Q: What does rev-vdW-DF2 give for Ta in place of one Si atom 5.6 Å below the Si-terminated ZrSi2(021) surface (axes c < a < b, Ta relaxes off the site)?
A: The vertical offset of Ta above the highest atoms of the clean substrate is -5.91 Å, the off-site relaxation distance of tantalum is 0.86 Å, the r(Ta–nearest Si) is 2.71 Å, the r(Ta–nearest Zr) is 2.77 Å, the Bader charge of the tantalum atom is 0.31 e and the max. host atom displacement is 0.42 Å.